Compound	Symmetry	System	Method	Remark	Surface energy [J/m^2]
rhombohedral Al2NP	R3m, No. 160	(11-20) facet, 5.2 Å film	r²SCAN	doubtful: it includes the strain energy of another functional's geometry	0.88